DFT results

Task: estimate the B2GP-PLYP-D3(BJ)//ωB97X-D3(BJ) result for Cl atom elimination from HfFCl upon gas-phase electron capture to leave the HfF⁻ anion (remark: not checked against measurements).
Answer: 0 K thermochemical limit for the reaction 5.02 eV